Computed values

With DFT (r2SCAN), we obtain for an O atom (bonded to 4 In at 2.13 to 2.23 Å) in amorphous In$_{2}$O$_{3}$ (pristine, quenched model 6) (remark: such values missed their lab check; a learned potential made the glass) a C_Q(¹⁷O) of -1.98 MHz and an asymmetry parameter of the nuclear quadrupole interaction of 0.59.
Calculations on an In atom (bonded to 6 O; 3.09 Å from the defect) at interstitial H (charge +1; as a hydroxyl; nearest metals In at 2.6 Å, In at 2.6 Å, In at 2.6 Å, In at 2.8 Å and Zn at 2.8 Å) in amorphous ternary oxide containing indium and zinc in a mole ratio of 5 to 1 with HSE06 on r2SCAN geometries (remark: such values missed their lab check, which had only other elements; a learned potential made the glass; includes a lasting rearrangement of the glass) yield a ¹¹⁵In C_Q of -158 MHz.
Calculations on initially bare tetragonal SrTiO3(001), TiO2-ended, after replacing 9.9 O per nm² by 2 F each (1.21 nm² cell) with r2SCAN+rVV10 (remark: a rebuilt layer, which a real surface needn't reach; the slab may be too thin) yield an avg. Bader partial charge prior to modification, surface Ti binding 1 added F of 2.31 e, a mean atoms-in-molecules (AIM) Bader charge after the modification for surface Ti having 1 added F in its coordination shell of 2.32 e, a mean interatomic distance, prior to modification, along the Ti–O back bonds that stay intact, for surface Ti binding 1 added F of 1.932 angstrom and a mean Ti–O back-bond length after modification, intact back bonds of surface Ti bonded to 1 added F of 1.926 angstrom.
Calculations on the aqueous cleavage of the Si-N bond of SiF3-NHSi(CH3)3 (a cluster model of SiCN) by water (helped by H3PO4) (3 further explicit waters, etchant at 1 mol/L, associative path) with LC-ωPBE-D3(BJ)/SMD//B3LYP-D4 (remark: this method missed its lab check) yield a ΔG$_{RC}$ relative to isolated reactants (T = 25 °C) of 24.7 kJ/mol, a first transition-state free energy referenced to the reactants at infinite separation (silicon–oxygen bond formation, 25 °C) of 35.5 kJ/mol, a Gibbs free energy at 25 °C of adduct intermediate Int1 referenced to the infinitely separated reactants of 20.3 kJ/mol, a ΔG of TS2 vs. separated reactants (H transfer, 25 °C) of 20.0 kJ/mol, a Gibbs free energy change from the separated reactants to the second intermediate, an adduct, at 25 °C of -25.3 kJ/mol and a free energy of the Si–O bond-forming transition state TS3 relative to the isolated reactants at 25 °C of -3.7 kJ/mol.
Calculations on the band of the C-H stretch of CH3 bonded to two Ru (the lower in wavenumber of 2 such; one mode per cell) at the reacting site after the step AlMe3 → AlMe2* + Me* on clean Ru(0001) (1.0 nm² supercell) with rev-vdW-DF2 (remark: the product may have lower forms) yield a d$_{avg}$ of the bonds involved in the stretching mode of 1.172 angstrom.
With rev-vdW-DF2, we obtain for the reaction Ru(acac)2(CO)2(g) + 6 AlH3(N(CH3)3)(g) → RuAl6(s) + 6 N(CH3)3(g) + 2 CH3CHCH2(g) + 6 CO(g) + 10 H2(g) (acac: acetylacetonate) (remark: this method missed its lab check, putting depositions too far uphill) an electronic contribution to the reaction energy of 5.66 eV, a Δ$_{r}$G at 200 °C, p$_{i}$ = 1 bar for every gas of -6.49 eV, a Δ$_{r}$G at 300 °C, p$_{i}$ = 1 bar for every gas of -8.77 eV and a Δ$_{r}$G at 400 °C, p$_{i}$ = 1 bar for every gas of -11.07 eV.
Calculations on the reaction HI* → H* + I* on Mo(110) precovered with 2.3 acac per nm² (1.75 nm² cell, acac: acetylacetonate) with harmonic transition-state theory on optB88-vdW//rev-vdW-DF2 (remark: the same calculation in rev-vdW-DF2 missed its lab check on clean surfaces' barriers; the layer rearranges into a higher form than its reference, and a lower one may exist; the layer has a lower arrangement that the search missed; the saddle is mainly another motion than the bond's breaking) yield a log10(k$_{rev}$/s⁻¹) at 300 °C, per site at unit coverages of -13.9.
Calculations on InN (P63mc) with Si on 2.78% of the In sites (8.9×10²⁰ cm⁻³) (periodic array of neutral dopants, at the undoped r2SCAN lattice, no spin-orbit coupling) with DFT (r2SCAN) (remark: the same calculation in HSE06 missed its lab check) yield an optical band gap widening (undoped host, same electron concentration, jellium background) of 1.728 eV, an electron optical mass in the jellium-doped pure host at equal carrier density of 0.427 m_0 and a Drude plasma frequency of the pristine host with the same electron concentration and a uniform compensating background of 1.70 eV.
Calculations on the band of the antisymmetric Mo-N stretch of N bonded to two C and Mo (mixed with the symmetric N-C stretch of CH3 bonded to N; rock of CH3 bonded to N; one mode per cell) at the reacting site after the step O-Mo(NMe2)3* → O-MoH(NMe2)2* + MeN=CH2 (earlier: Mo(NMe2)4 binds at O-H and loses NMe2 as HNMe2) on α-cristobalite SiO2(101) with 4.9 single silanols per nm² (1.6 nm² cell) with DFT (PBEsol) (remark: not checked against measurements; the product may have lower forms) yield an IR band intensity per simulation cell (electric field along the surface normal) of 1.3 km/mol.
With HSE06 on r2SCAN+rVV10 geometries, we obtain for Hf$_{0.5}$Zr$_{0.5}$O$_{2}$ + 3.12 at.% Sr (cation basis), orthorhombic Pbca, antipolar, with 1.56% of O sites empty to balance the dopant charge (film constrained in plane to the (001) net of the polar phase, biaxially strained by 0%, own lowest-energy orientation, alloy modeled by one Zr$_{16}$Hf$_{15}$SrO$_{63}$ SQS) (remark: not checked against measurements) a highest occupied state relative to that of the polar Pca2_1 film (anion alignment) of -0.10 eV and a conduction-band offset relative to the polar Pca21 film (anion-aligned) of 0.31 eV.
Calculations on thermal ALD of CoSi2 on Co/Si-terminated CoSi2(110) from Co2(CO)8, then SiH3Cl (doses: 10 Pa for 2 s then 100 Pa for 10 s, with 5 s purges) with a mean-field microkinetic model on r2SCAN+rVV10//rev-vdW-DF2 (worse than guessing on published processes) (remark: this model missed its lab check; growth from the precursor alone may be false; the model has no sink for the precursor's carbon, so any that stays limits growth; some by-products' volatility is assumed; saturation is unsure, as dense layers rebuild the surface; unlimited, CVD-like growth from an endless supply of gas, with solid C favoured; the amount may depend on the film's assumed reach) yield a net growth per cycle (GPC) of Co at 400 °C of 110 atoms/nm² and a net growth per cycle (GPC) of Si at 400 °C of 220 atoms/nm².
Calculations on an ordered monolayer of the carboxylic acid C11H5F17O2 (R-COOH → RCOO* + H*, R = 1H,1H,2H,2H-perfluorodecyl, H* on a surface anion) on bare (1-102)-oriented α-Al$_{2}$O$_{3}$ substrate with rev-vdW-DF2 (remark: not checked against measurements; a small difference, which magnifies errors) yield a ΔE$_{rxn}$ per additional molecule for a coverage change from 2.05 to 2.74 nm⁻² (exothermic if negative) of -3.5 eV and a ΔE$_{rxn}$ per additional molecule for a coverage change from 2.74 to 3.08 nm⁻² (exothermic if negative) of -3.7 eV.
With hybrid DFT (HSE06), we obtain for Ni on Y's site in cubic Y2O3 (Ia-3) (on the Y site with 6 O neighbours at a mean 2.28 Å, net spin 2 μB at charge -1 and 1 μB at charge -2, in a metastable form at charge -1) (remark: one vibration describes it poorly; the host also self-traps holes; such barriers missed their lab check, and real ones can be far lower) a hole capture barrier from Marcus theory (initial charge state -2) of 1.22 eV.
Calculations on CH$_{2}$OH on the (111) surface of iridium precovered with 7.8 CO species per nm² (1.03 nm² surface supercell) with rev-vdW-DF2 (remark: the layer rearranges into a higher form than its reference, and a lower one may exist) yield a net atoms-in-molecules (AIM) charge of the adsorbate of -0.07 e, an adsorbate-induced work function change of -0.33 eV and an upper end of the adsorbate's harmonic vibrational spectrum of 3584 cm-1.
With r2SCAN with HSE06 band edges, we obtain for P on Al's site in InAl7N8 (Cm) (an ordered alloy, on the 2a site with 4 N neighbours at a mean 1.91 Å) (remark: a charge may not be stable; the host's gap may be too narrow) an E(0/2-) - E$_{VBM}$ of 4.32 eV and an E$_{CBM}$ - E(0/2-) of 0.21 eV.
With DD-RSH-CAM, we obtain for an As-for-O substitution in monoclinic HfO$_{2}$ (at the 4e position, surrounded by 3 hafnium and 1 oxygen atoms averaging 2.19 Å away) (remark: a further charge may be stable; this method missed its lab check) a most positive stable charge of 7 e and a q$_{min}$ (lowest stable charge state) of -3 e.
With ωB97M-V//ωB97X-D3(BJ), we obtain for the reactant complex of the gas-phase protolysis TaH3Cp2 + HI → TaH3CpI + CpH (S = 0) (remark: not checked against measurements) an enthalpy change from the free reactants at 298 K of -23.2 kJ/mol.
With ωB97M-V/SMD//B3LYP-D4, we obtain for the aqueous cleavage of the In-O bond of [In(OH)3-OSi(OH)3]⁻ (a cluster model of a silicate of In) by HF2⁻ (3 further explicit waters, etchant at 1 mol/L, a path on which the metal first binds the new group) (remark: this method missed its lab check; continuum solvation is poor at so high a charge; the metal has fewer neighbors than in many solids, so may react far more easily than its film; the metal may hold too few waters; ωB97M-V's barriers on metals are below measured ones; forms with a further bridge, which can be much lower, were left out) a log10 of the per-bond transition state theory rate in s⁻¹ at 25 °C in 1 M etchant of 8.5.
Calculations on the reaction Ge-H* + InMe3 → Ge-InMe2* + CH4 (ligand exchange on a hydrogen-ended surface) on H-capped Ge(111) surface, one H per top-layer Ge atom (surface cell area 1.25 nm²) with ωB97M-V//r2SCAN+rVV10 (remark: not checked against measurements) yield an adsorption energy of the reactant before it reacts (negative values mean binding) of -0.44 eV, a ΔE$_{rxn}$ from the separated reactants to the separated products of -1.38 eV, a product-complex energy relative to the separated reactants (products adsorbed, not yet desorbed) of -1.59 eV and a desorption energy E$_{des}$ (gaseous product) of 0.20 eV.
With ωB97X-D3(BJ), we obtain for the reactant complex of the gas-phase ligand exchange TaF5 + Ga(CH3)3 → Ta(CH3)F4 + Ga(CH3)2F (singlet) a distance between the Ga and F atoms that become bonded in the reaction of 4.72 angstrom and a Ga-F Mayer bond order (bond formed by the reaction) of 0.00.
Calculations on the 16-formula-unit cell of α-PbO$_{2}$-phase TiO$_{2}$ containing 3 Ta and 1 Li in place of Ti atoms (most stable arrangement identified, cell fully relaxed at 0 GPa) with DFT (LDA) (remark: the same calculation in r2SCAN+rVV10 missed its lab check; the rutile cell can't hold a distortion that may lower it; these methods wrongly put other TiO2 phases below rutile; the α-PbO2-type cell's phonons weren't tested) yield a ΔE vs. rutile of -20.7 meV per formula unit.
With PBE0-D3(BJ) on r2SCAN+rVV10 geometries, we obtain for the reaction Si-O + H2S → Si-SH + H-O of one molecule with one Si-O bond in a-HfSiO$_{4}$ (one site chosen for a low-lying TS, d(Si–O) = 1.6 Å, ∠Si–O–Si = 130°, 4 O on the attacked Si, 2 Si on the leaving O) (remark: a learned potential made the glass; the molecule splits at another bond first; the attacked bond doesn't fully break) a calculated Γ-point band gap of the product supercell of 6.27 eV.
Calculations on an O atom (bonded to 3 In and 1 Zn; 2.71 Å from the defect) at an O vacancy holding two H (charge +2; as one H on metal and a hydroxyl; the missing O was bonded to 1 In and 3 Zn; nearest metals Zn at 1.7 Å, In at 1.9 Å, Zn at 2.2 Å, Zn at 2.7 Å and In at 3.3 Å) in amorphous In-Zn oxide (In:Zn = 1:2) with LAK on r2SCAN geometries (remark: such values missed their lab check; a learned potential made the glass; the sign means little, as η is near 1) yield a C_Q(¹⁷O) of -2.51 MHz.
With HSEsol, we obtain for a defect pair of a F-for-O substitution and a La-for-Zr substitution in zircon-type ZrSiO$_{4}$ (ground-state structure at each charge state q) (remark: not checked against measurements) an E(1+/0) - E$_{VBM}$ of 0.22 eV, a pressure coefficient of ε(+1/0) − E$_{V}$ of -6 meV/GPa and a shift per unit pressure of the (+1/0) trap depth measured from the conduction band edge, E$_{C}$ − E$_{T}$ of 31 meV/GPa.